Relaxed structures from a DFT study of an adlayer of MeCp on Rh(100)

They can include metastable forms and reference structures, such as a clean host or a free molecule. Learned potentials proposed many of the starting structures, and made any amorphous part.

A slab (C36H42Rh125), relaxed in rev-vdW-DF2 with the first 75 atoms held:
203
Lattice="13.4753 0 0 0 13.4753 0 0 0 25" pbc="T T F"
Rh 0 0 6
Rh 2.695 0 6
Rh 5.39 0 6
Rh 8.085 0 6
Rh 10.78 0 6
Rh 0 2.695 6
Rh 2.695 2.695 6
Rh 5.39 2.695 6
Rh 8.085 2.695 6
Rh 10.78 2.695 6
Rh 0 5.39 6
Rh 2.695 5.39 6
Rh 5.39 5.39 6
Rh 8.085 5.39 6
Rh 10.78 5.39 6
Rh 0 8.085 6
Rh 2.695 8.085 6
Rh 5.39 8.085 6
Rh 8.085 8.085 6
Rh 10.78 8.085 6
Rh 0 10.78 6
Rh 2.695 10.78 6
Rh 5.39 10.78 6
Rh 8.085 10.78 6
Rh 10.78 10.78 6
Rh 1.348 1.348 7.906
Rh 4.043 1.348 7.906
Rh 6.738 1.348 7.906
Rh 9.433 1.348 7.906
Rh 12.128 1.348 7.906
Rh 1.348 4.043 7.906
Rh 4.043 4.043 7.906
Rh 6.738 4.043 7.906
Rh 9.433 4.043 7.906
Rh 12.128 4.043 7.906
Rh 1.348 6.738 7.906
Rh 4.043 6.738 7.906
Rh 6.738 6.738 7.906
Rh 9.433 6.738 7.906
Rh 12.128 6.738 7.906
Rh 1.348 9.433 7.906
Rh 4.043 9.433 7.906
Rh 6.738 9.433 7.906
Rh 9.433 9.433 7.906
Rh 12.128 9.433 7.906
Rh 1.348 12.128 7.906
Rh 4.043 12.128 7.906
Rh 6.738 12.128 7.906
Rh 9.433 12.128 7.906
Rh 12.128 12.128 7.906
Rh 0 0 9.811
Rh 2.695 0 9.811
Rh 5.39 0 9.811
Rh 8.085 0 9.811
Rh 10.78 0 9.811
Rh 0 2.695 9.811
Rh 2.695 2.695 9.811
Rh 5.39 2.695 9.811
Rh 8.085 2.695 9.811
Rh 10.78 2.695 9.811
Rh 0 5.39 9.811
Rh 2.695 5.39 9.811
Rh 5.39 5.39 9.811
Rh 8.085 5.39 9.811
Rh 10.78 5.39 9.811
Rh 0 8.085 9.811
Rh 2.695 8.085 9.811
Rh 5.39 8.085 9.811
Rh 8.085 8.085 9.811
Rh 10.78 8.085 9.811
Rh 0 10.78 9.811
Rh 2.695 10.78 9.811
Rh 5.39 10.78 9.811
Rh 8.085 10.78 9.811
Rh 10.78 10.78 9.811
Rh 6.727 1.373 11.72
Rh 9.474 1.387 11.721
Rh 12.144 1.351 11.735
Rh 1.355 4.012 11.741
Rh 4.037 4.02 11.7
Rh 6.758 4.076 11.718
Rh 12.111 4.052 11.741
Rh 1.331 6.693 11.735
Rh 4.029 6.738 11.73
Rh 9.426 6.743 11.739
Rh 12.097 6.712 11.739
Rh 6.726 6.752 11.737
Rh 1.357 9.397 11.721
Rh 4.045 9.444 11.725
Rh 6.706 9.447 11.745
Rh 12.116 9.418 11.709
Rh 9.408 9.452 11.716
Rh 1.378 12.089 11.746
Rh 6.711 12.135 11.729
Rh 12.151 12.132 11.695
Rh 9.444 12.155 11.702
Rh 1.357 1.308 11.756
Rh 4.053 1.323 11.753
Rh 9.451 4.084 11.753
Rh 4.067 12.121 11.771
Rh 8.128 0.07 13.488
Rh 8.111 2.74 13.513
Rh 13.425 8.06 13.509
Rh 10.803 10.786 13.535
Rh 0.013 2.654 13.564
Rh 5.436 2.713 13.57
Rh 2.736 5.307 13.604
Rh 0.014 5.378 13.611
Rh 5.373 5.385 13.552
Rh 8.084 5.443 13.648
Rh 2.584 7.992 13.638
Rh 5.31 8.115 13.607
Rh 10.726 8.137 13.566
Rh 8 8.166 13.62
Rh 2.671 10.718 13.646
Rh 13.47 10.719 13.564
Rh 8.112 10.873 13.563
Rh 0.049 13.426 13.647
Rh 2.714 13.439 13.561
Rh 10.807 13.468 13.573
Rh 2.694 2.647 13.677
Rh 10.793 2.684 13.662
Rh 5.468 10.834 13.742
Rh 5.396 0.022 13.752
Rh 10.718 5.481 13.834
C 4.475 2.592 15.542
C 0.026 4.21 15.535
C 4.872 4.908 15.54
C 9.972 8.053 15.532
C 4.663 8.967 15.498
C 3.884 10.235 15.503
C 11.426 11.068 15.518
C 7.914 11.818 15.488
C 11.1 12.497 15.489
C 12.355 13.228 15.542
C 8.052 13.286 15.515
C 6.731 0.376 15.616
C 13.013 2.833 15.586
C 5.504 3.589 15.56
C 11.167 4.279 15.589
C 3.396 4.694 15.557
C 12.38 5.108 15.574
C 9.94 6.583 15.588
C 7.726 7.357 15.639
C 3.668 7.904 15.599
C 8.579 8.508 15.637
C 2.479 9.906 15.614
C 12.896 10.947 15.579
C 6.468 11.518 15.615
C 11.529 2.864 15.663
C 3.163 3.225 15.689
C 8.517 6.12 15.654
C 2.336 8.451 15.696
C 13.452 12.307 15.653
C 5.756 12.814 15.816
H 4.595 1.585 15.911
H 6.515 3.429 15.924
H 1.007 4.492 15.891
H 2.115 12.574 15.868
H 8.875 0.346 15.983
H 12.428 0.72 16.003
H 6.603 1.389 15.986
H 3.913 6.927 15.984
H 6.698 7.361 15.995
H 0.231 8.039 16.012
H 0.128 2.082 16.11
H 5.318 5.721 16.122
H 12.445 6.082 16.054
H 10.759 8.55 16.112
H 5.56 8.918 16.123
H 8.287 9.467 16.052
H 10.805 10.398 16.118
H 4.226 11.09 16.06
H 8.642 11.236 16.064
H 10.247 12.832 16.069
H 10.332 4.512 16.232
H 2.803 5.341 16.217
H 13.336 10.13 16.154
H 1.799 10.539 16.169
H 6.221 10.693 16.29
H 10.582 6.229 16.395
C 1.184 12.708 16.447
H 8.419 4.086 16.493
H 1.313 6.717 16.488
C 1.216 7.81 16.466
H 9.667 2.373 16.64
H 3.702 13.015 16.62
H 1.112 0.295 16.707
C 8.161 5.124 16.747
C 10.742 2.177 16.774
H 10.872 1.097 16.865
C 4.747 12.981 16.945
H 2.435 1.636 16.975
C 2.491 2.731 16.962
H 7.089 5.158 16.976
H 1.498 3.141 17.166
H 1.264 12.135 17.389
H 4.949 0.436 17.497
H 1.206 8.181 17.509
H 11.041 2.62 17.744
H 8.695 5.388 17.68
H 4.851 12.161 17.674
H 3.137 3.03 17.81

A slab (C36H42Rh125), relaxed in rev-vdW-DF2 with the first 75 atoms held:
203
Lattice="13.4753 0 0 0 13.4753 0 0 0 25" pbc="T T F"
Rh 0 0 6
Rh 2.695 0 6
Rh 5.39 0 6
Rh 8.085 0 6
Rh 10.78 0 6
Rh 0 2.695 6
Rh 2.695 2.695 6
Rh 5.39 2.695 6
Rh 8.085 2.695 6
Rh 10.78 2.695 6
Rh 0 5.39 6
Rh 2.695 5.39 6
Rh 5.39 5.39 6
Rh 8.085 5.39 6
Rh 10.78 5.39 6
Rh 0 8.085 6
Rh 2.695 8.085 6
Rh 5.39 8.085 6
Rh 8.085 8.085 6
Rh 10.78 8.085 6
Rh 0 10.78 6
Rh 2.695 10.78 6
Rh 5.39 10.78 6
Rh 8.085 10.78 6
Rh 10.78 10.78 6
Rh 1.348 1.348 7.906
Rh 4.043 1.348 7.906
Rh 6.738 1.348 7.906
Rh 9.433 1.348 7.906
Rh 12.128 1.348 7.906
Rh 1.348 4.043 7.906
Rh 4.043 4.043 7.906
Rh 6.738 4.043 7.906
Rh 9.433 4.043 7.906
Rh 12.128 4.043 7.906
Rh 1.348 6.738 7.906
Rh 4.043 6.738 7.906
Rh 6.738 6.738 7.906
Rh 9.433 6.738 7.906
Rh 12.128 6.738 7.906
Rh 1.348 9.433 7.906
Rh 4.043 9.433 7.906
Rh 6.738 9.433 7.906
Rh 9.433 9.433 7.906
Rh 12.128 9.433 7.906
Rh 1.348 12.128 7.906
Rh 4.043 12.128 7.906
Rh 6.738 12.128 7.906
Rh 9.433 12.128 7.906
Rh 12.128 12.128 7.906
Rh 0 0 9.811
Rh 2.695 0 9.811
Rh 5.39 0 9.811
Rh 8.085 0 9.811
Rh 10.78 0 9.811
Rh 0 2.695 9.811
Rh 2.695 2.695 9.811
Rh 5.39 2.695 9.811
Rh 8.085 2.695 9.811
Rh 10.78 2.695 9.811
Rh 0 5.39 9.811
Rh 2.695 5.39 9.811
Rh 5.39 5.39 9.811
Rh 8.085 5.39 9.811
Rh 10.78 5.39 9.811
Rh 0 8.085 9.811
Rh 2.695 8.085 9.811
Rh 5.39 8.085 9.811
Rh 8.085 8.085 9.811
Rh 10.78 8.085 9.811
Rh 0 10.78 9.811
Rh 2.695 10.78 9.811
Rh 5.39 10.78 9.811
Rh 8.085 10.78 9.811
Rh 10.78 10.78 9.811
Rh 6.722 1.345 11.729
Rh 9.426 1.339 11.726
Rh 1.333 1.368 11.748
Rh 12.136 1.359 11.726
Rh 1.341 4.037 11.745
Rh 6.743 4.043 11.7
Rh 9.456 4.037 11.732
Rh 1.37 6.729 11.743
Rh 4.048 6.741 11.726
Rh 6.749 6.739 11.72
Rh 9.445 6.719 11.727
Rh 1.357 9.445 11.701
Rh 6.737 9.424 11.727
Rh 9.429 9.416 11.719
Rh 12.114 9.418 11.723
Rh 4.05 9.457 11.742
Rh 1.334 12.138 11.731
Rh 4.01 12.116 11.745
Rh 6.711 12.113 11.704
Rh 9.425 12.129 11.718
Rh 12.107 12.137 11.722
Rh 4.027 1.375 11.752
Rh 12.151 4.04 11.766
Rh 4.045 4.053 11.75
Rh 12.153 6.716 11.757
Rh 2.672 0.03 13.542
Rh 8.076 2.688 13.549
Rh 5.395 8.069 13.532
Rh 8.094 8.079 13.549
Rh 10.765 10.752 13.516
Rh 13.456 10.784 13.55
Rh 2.714 2.692 13.606
Rh 10.792 2.669 13.564
Rh 5.438 5.376 13.579
Rh 8.128 5.401 13.605
Rh 10.811 5.391 13.576
Rh 0.016 8.132 13.562
Rh 2.69 8.134 13.574
Rh 10.752 8.058 13.611
Rh 8.078 10.782 13.568
Rh 5.364 13.45 13.559
Rh 8.013 13.429 13.574
Rh 13.411 13.46 13.581
Rh 5.438 2.709 13.652
Rh 0.044 5.433 13.682
Rh 2.767 5.463 13.652
Rh 5.379 10.727 13.681
Rh 2.666 10.862 13.71
Rh 10.713 13.407 13.664
Rh 13.445 2.625 13.818
C 1.458 3.195 15.494
C 2.71 3.951 15.473
C 5.918 4.724 15.545
C 1.889 8.57 15.506
C 0.459 8.91 15.5
C 7.385 12.79 15.512
C 5.918 12.97 15.537
C 12.642 0.244 15.561
C 10.4 0.915 15.64
C 12.598 1.724 15.594
C 11.177 2.142 15.559
C 7.604 3.054 15.56
C 6.128 3.246 15.64
C 0.368 4.207 15.581
C 8.242 4.368 15.584
C 7.224 5.378 15.6
C 0.372 10.387 15.578
C 7.639 11.326 15.562
C 2.439 5.365 15.733
C 0.977 5.514 15.658
C 10.7 7.984 15.739
C 2.639 9.803 15.656
C 6.346 10.642 15.721
C 1.739 10.921 15.749
C 5.325 11.647 15.665
C 11.256 13.24 15.725
H 11.413 8.825 15.753
H 3.615 3.522 15.883
H 9.267 4.533 15.906
H 6.762 8.526 15.926
H 10.93 11.081 15.924
H 9.373 0.909 15.981
H 7.37 6.382 15.99
H 2.214 7.692 16.039
H 2.076 13.082 15.98
H 5.469 0.326 16.077
H 8.043 2.233 16.135
H 1.457 2.287 16.096
H 10.861 3.026 16.129
H 12.904 4.032 16.1
H 5.104 5.159 16.115
H 12.087 6.228 16.123
H 13.249 8.317 16.117
H 3.633 9.794 16.087
H 13.033 10.845 16.142
H 8.499 10.97 16.132
H 4.335 11.525 16.077
H 13.418 13.224 16.146
H 0.498 6.341 16.183
H 8.875 9.192 16.249
H 7.97 13.425 16.186
C 11.137 6.711 16.326
H 13.177 2.148 16.417
C 9.425 8.272 16.391
H 3.96 6.78 16.524
C 6.228 9.334 16.454
C 10.892 12.017 16.52
H 4.5 2.05 16.596
H 5.187 9.011 16.581
C 2.019 12.152 16.581
C 5.461 2.536 16.824
C 3.205 6.053 16.861
H 9.877 12.111 16.925
H 2.964 12.06 17.133
H 6.13 1.765 17.231
C 10.224 6.315 17.29
C 9.162 7.287 17.319
H 1.228 12.281 17.339
H 11.579 11.897 17.376
H 3.713 5.295 17.478
H 2.507 6.57 17.538
H 6.676 9.428 17.462
H 5.283 3.259 17.64
H 11.231 4.538 17.987
H 8.304 7.247 17.992
H 9.459 4.493 18.186
C 10.346 5.148 18.22
H 10.444 5.49 19.263

A slab (C36H42Rh125), relaxed in rev-vdW-DF2 with the first 75 atoms held:
203
Lattice="13.4753 0 0 0 13.4753 0 0 0 25" pbc="T T F"
Rh 0 0 6
Rh 2.695 0 6
Rh 5.39 0 6
Rh 8.085 0 6
Rh 10.78 0 6
Rh 0 2.695 6
Rh 2.695 2.695 6
Rh 5.39 2.695 6
Rh 8.085 2.695 6
Rh 10.78 2.695 6
Rh 0 5.39 6
Rh 2.695 5.39 6
Rh 5.39 5.39 6
Rh 8.085 5.39 6
Rh 10.78 5.39 6
Rh 0 8.085 6
Rh 2.695 8.085 6
Rh 5.39 8.085 6
Rh 8.085 8.085 6
Rh 10.78 8.085 6
Rh 0 10.78 6
Rh 2.695 10.78 6
Rh 5.39 10.78 6
Rh 8.085 10.78 6
Rh 10.78 10.78 6
Rh 1.348 1.348 7.906
Rh 4.043 1.348 7.906
Rh 6.738 1.348 7.906
Rh 9.433 1.348 7.906
Rh 12.128 1.348 7.906
Rh 1.348 4.043 7.906
Rh 4.043 4.043 7.906
Rh 6.738 4.043 7.906
Rh 9.433 4.043 7.906
Rh 12.128 4.043 7.906
Rh 1.348 6.738 7.906
Rh 4.043 6.738 7.906
Rh 6.738 6.738 7.906
Rh 9.433 6.738 7.906
Rh 12.128 6.738 7.906
Rh 1.348 9.433 7.906
Rh 4.043 9.433 7.906
Rh 6.738 9.433 7.906
Rh 9.433 9.433 7.906
Rh 12.128 9.433 7.906
Rh 1.348 12.128 7.906
Rh 4.043 12.128 7.906
Rh 6.738 12.128 7.906
Rh 9.433 12.128 7.906
Rh 12.128 12.128 7.906
Rh 0 0 9.811
Rh 2.695 0 9.811
Rh 5.39 0 9.811
Rh 8.085 0 9.811
Rh 10.78 0 9.811
Rh 0 2.695 9.811
Rh 2.695 2.695 9.811
Rh 5.39 2.695 9.811
Rh 8.085 2.695 9.811
Rh 10.78 2.695 9.811
Rh 0 5.39 9.811
Rh 2.695 5.39 9.811
Rh 5.39 5.39 9.811
Rh 8.085 5.39 9.811
Rh 10.78 5.39 9.811
Rh 0 8.085 9.811
Rh 2.695 8.085 9.811
Rh 5.39 8.085 9.811
Rh 8.085 8.085 9.811
Rh 10.78 8.085 9.811
Rh 0 10.78 9.811
Rh 2.695 10.78 9.811
Rh 5.39 10.78 9.811
Rh 8.085 10.78 9.811
Rh 10.78 10.78 9.811
Rh 6.717 1.362 11.739
Rh 9.447 1.364 11.713
Rh 12.144 1.351 11.731
Rh 1.353 4.02 11.708
Rh 4.034 4.025 11.749
Rh 6.726 4.045 11.7
Rh 9.426 4.043 11.703
Rh 12.12 4.039 11.702
Rh 1.356 6.731 11.721
Rh 9.425 6.764 11.73
Rh 12.104 6.753 11.717
Rh 1.361 9.419 11.725
Rh 4.056 9.438 11.729
Rh 12.124 9.424 11.721
Rh 1.368 12.124 11.736
Rh 6.702 12.111 11.723
Rh 9.449 12.134 11.714
Rh 12.146 12.14 11.696
Rh 1.353 1.326 11.751
Rh 4.059 1.329 11.777
Rh 4.05 6.724 11.751
Rh 6.744 6.781 11.759
Rh 6.726 9.444 11.767
Rh 9.43 9.429 11.771
Rh 4.068 12.109 11.772
Rh 8.107 0.021 13.463
Rh 10.758 2.712 13.526
Rh 8.1 5.386 13.519
Rh 10.772 5.365 13.517
Rh 13.457 5.39 13.532
Rh 13.453 8.078 13.513
Rh 10.803 0.008 13.589
Rh 5.411 2.726 13.618
Rh 8.081 2.729 13.63
Rh 13.434 2.686 13.603
Rh 2.634 5.322 13.607
Rh 5.378 5.395 13.603
Rh 5.361 8.124 13.592
Rh 2.691 10.723 13.586
Rh 0.008 10.787 13.556
Rh 10.853 10.824 13.561
Rh 8.076 10.852 13.574
Rh 2.716 13.452 13.564
Rh 5.398 0.014 13.701
Rh 2.674 2.678 13.66
Rh 2.628 8.022 13.666
Rh 10.805 8.002 13.67
Rh 8.091 8.093 13.684
Rh 0.056 13.463 13.686
Rh 5.372 10.777 14.003
H 9.656 9.909 15.263
C 7.875 4.769 15.494
C 0.42 5.008 15.544
C 6.643 5.538 15.548
C 9.62 8.846 15.456
C 11.571 11.317 15.52
C 7.974 11.697 15.532
C 7.976 13.166 15.472
C 6.593 0.131 15.562
C 0.763 2.686 15.595
C 2.102 3.292 15.648
C 6.046 3.265 15.592
C 7.545 3.333 15.62
C 13.236 3.708 15.588
C 5.532 4.638 15.612
C 1.886 4.764 15.552
C 4.774 8.506 15.587
C 2.853 9.942 15.555
C 13.048 11.299 15.558
C 11.147 12.727 15.562
C 12.342 0.066 15.65
C 3.561 7.705 15.652
C 2.397 8.549 15.719
C 4.333 9.918 15.651
C 6.581 11.28 15.746
C 0.036 12.694 15.721
H 6.602 6.576 15.848
C 5.739 12.487 15.835
H 8.755 0.292 15.931
H 12.204 3.572 15.918
C 10.752 8.063 15.891
H 0.241 8.277 15.875
H 6.352 1.101 15.961
H 12.294 1.081 16.04
H 0.616 1.709 16.027
H 8.795 5.129 15.955
H 3.583 6.679 15.997
C 8.414 8.24 15.963
H 2.141 13.225 15.962
H 4.583 4.896 16.078
H 13.457 5.865 16.057
H 11.745 8.489 16.051
H 7.514 8.824 16.144
H 0.067 10.52 16.146
H 2.317 10.708 16.124
H 8.75 11.201 16.124
H 10.271 13.002 16.146
H 5.531 2.538 16.224
H 2.478 5.378 16.24
H 5.632 8.208 16.201
H 11.064 10.603 16.177
H 9.397 2.663 16.544
C 1.16 8.199 16.493
H 4.679 10.447 16.535
H 6.453 10.46 16.453
C 1.244 12.995 16.57
H 3.171 1.709 16.677
H 3.741 12.128 16.695
C 8.316 2.687 16.764
C 2.941 2.774 16.8
C 10.223 7.047 16.787
H 4.381 0.289 16.884
H 3.875 3.322 16.939
H 11.302 5.193 16.894
H 1.215 7.177 16.886
C 8.853 7.194 16.854
C 4.654 12.702 16.858
H 7.985 1.676 17.017
H 1.071 0.368 17.247
H 1.482 12.129 17.208
H 1.043 8.884 17.353
C 11.031 6.045 17.541
H 8.203 6.61 17.504
H 2.36 2.885 17.737
H 8.175 3.304 17.672
H 11.974 6.476 17.915
H 5.045 12.437 17.859
H 10.47 5.645 18.398
